With HSE06 on r2SCAN+rVV10 geometries, we obtain for wurtzite AlN with Zn on 16.7% of the cation sites and Ti on 16.7% of the cation sites ((0001) film at +3% biaxial strain, one quasi-random Al32Zn8Ti8N48 cell, uniform polarization reversal through the layered hexagonal structure) a calculated band gap (at the transition state) of 1.2 eV.
Calculations on NbAl3 in No. 139 (D022 structure, [111] tensile loading, all other stress components relaxed to zero) with RPBE (remark: not checked against measurements; in r2SCAN an instability sets in before the peak) yield an engineering tensile strain at the peak stress of 22.5 %.
With DD-r2SCAN, we obtain for the (H_{i} + Cl_{C}) complex in 4H-SiC (hexagonal C site, spin moment 1 μB in charge state +1 and 0 μB in charge state 0, metastable in charge state +1) (remark: from an extrapolated curve; such barriers missed their lab check, and real ones can be far lower) a classical capture barrier from the configuration-coordinate curves (hole capture at charge 0) of 2.23 eV.
Calculations on the gas-phase ligand-exchange reaction Mo(N(CH3)2)4 + Si2H6 → MoH(N(CH3)2)3 + CH3N(CH3)SiH2SiH3 with PBE0-D3(BJ)//ωB97X-D3(BJ) (remark: not checked against measurements; the saddle lies below the separated products) yield an activation enthalpy at 298 K (from separated reactants, singlet path) of 18.2 kJ/mol.
Calculations on an O atom (neighbours Zn at 1.88 Å (which has 3 O), In at 2.04 Å (6 O), In at 2.13 Å (5 O)) in a-InZnO (In:Zn = 2:1) (defect-free, melt-quenched sample 6, broadened by 1 eV, energy scale aligned to the experimental peak of ZnO) with LAK with a full core hole on r2SCAN geometries (remark: not checked against measurements; a learned potential made the glass) yield a peak cross-section of the O K-edge absorption (1st of 3 peaks) of 1.03 Mb, a peak cross-section of the O K-edge absorption (2nd of 3 peaks) of 0.62 Mb and a peak cross-section of the O K-edge absorption (3rd of 3 peaks) of 0.61 Mb.
Calculations on the band of the skeletal bend at CH bonded to two C (the higher in wavenumber of 2 such; one mode per cell) at the reacting site after the step Si-H* + CoCp2 → Si-C5H5* + CoH(C5H5) on Si(100)-(2×1):H with one H bonded to each Si of every dimer (cell area 1.2 nm²) with GGA-PBEsol (remark: not checked against measurements; the product may have lower forms; rough, from few k-points) yield an infrared intensity (per cell, summed over both in-plane directions) of 0.9 km/mol.
With DD-RSH-CAM, we obtain for Ir on Mg's site in MgZnO2 in Pmc21 (an ordered alloy) a zero phonon line (electron capture at charge +2) of 3.01 eV, a relaxation energy (electron capture at charge +2) of 1.24 eV, a mean phonon energy (electron capture at charge +2) of 83 meV, a lower bound on the Huang Rhys factor (electron capture at charge +2) of 14.9, a classical barrier to nonradiative capture (electron capture at charge +2) of 0.64 eV and an emission peak if radiative (electron capture at charge +2) of 1.78 eV.
Calculations on an O atom (bonded to 3 Ga; 3.12 Å from the defect) at interstitial H (charge -1; as H on metal; nearest metals Ga at 1.6 Å, Ga at 2.2 Å, Ga at 2.6 Å, In at 2.8 Å and Ga at 3.1 Å) in a-InGaO (In:Ga = 1:2) with HSE06 on r2SCAN geometries (remark: such values missed their lab check; a learned potential made the glass; usually not the lowest form at this charge) yield a quadrupole coupling C_Q of ¹⁷O of 5.59 MHz.
With r²SCAN, we obtain for Cl substituting for Si at the (101) twin boundary in MnP-type NiSi (substituting for Si 2.6 Å from the boundary plane, one solute atom per 1.01 nm²) (remark: not checked against measurements) a segregation energy from a substitutional site in bulk NiSi (negative if bound) of -0.18 eV.
Calculations on the etch step *Al + *OH + HI(g) → *Al-I + H2O(g) (HI turning OH into H2O) on α-Al2O3(0001) covered by 5.1 terminal OH and 5.1 bridging OH groups per nm² (1.37 nm² surface cell) with r2SCAN+rVV10 yield a highest occupied level of the slab (before the step, relative to vacuum) of -7.48 eV, a lowest unoccupied level of the slab (before the step, relative to vacuum) of -1.77 eV, a highest occupied level of the slab (after the step, with any gaseous product gone, relative to vacuum) of -6.97 eV and a lowest unoccupied level of the slab (after the step, with any gaseous product gone, relative to vacuum) of -1.96 eV.
With rev-vdW-DF2//r2SCAN+rVV10, we obtain for the reaction Cl* + H* → HCl(g) (recombinative desorption) at neighbouring atoms of two dimers in one row (Ge-Cl and Sn-H) on otherwise H-terminated Ge(001)-(2×1) (2.56 nm² surface cell) (remark: not checked against measurements) a reaction energy (to the separated products) of 1.52 eV.
Calculations on the reaction of SiCl(CH3)2(OH) with H2O to form SiCl(CH3)(OH)2 and CH4 in the gas phase with ωB97X-D3(BJ) yield an activation entropy at 298 K and 1 bar (from separated reactants, singlet path) of -170.5 J/(mol K) and a zero-point contribution to the activation enthalpy (from separated reactants, singlet path) of 2.4 kJ/mol.
With PBEsol on HSE06 geometries, we obtain for the (Sc_{Hf} + C_{O}) complex in ferroelectric orthorhombic HfO2 (charge 0, spin 1/2, on the O site with 3 Hf at a mean 2.10 Å, about C1 symmetry, nucleus: Hf with 6 O at 2.09 to 2.36 Å and 1 C at 2.21 Å, 2.21 Å from the atom with the most spin) (remark: this charge is never the stable one; the electron may be partly the host's own) a net spin on the atom (in its Voronoi cell) of 0.058 electrons.
With binary-encounter-Bethe (BEB) theory on Hartree-Fock orbitals with an ωB97M-V threshold, we obtain for gaseous FeH2(CO)2 (name: dicarbonyldihydridoiron) (remark: not checked against measurements) a total electron-impact ionization cross section at 10 eV of 0.0256 Å² and a total electron-impact ionization cross section at 12 eV of 0.378 Å².
With HSE06 (relaxed in HSE06), we obtain for interstitial oxygen in low-density amorphous InGaZnO4 (5.24 g/cm³) (at a site where it rests at charge 0 as a peroxide ion, with O bonded to Zn at 1.96 Å, Zn at 2.10 Å, In at 2.23 Å, and O bonded to Zn at 2.01 Å, In at 2.32 Å) (remark: a learned potential made the glass; not checked against measurements, and a related check on crystals missed; one site in one model; a lower form exists) an effective correlation energy U of -0.88 eV.
Calculations on Mg on Si's site near Si on Co's site in CoSi2 in No. 225 with LAK + defect scattering theory (remark: not checked against measurements) yield a residual resistivity in the dilute limit of 9.68 μΩ cm per at.%.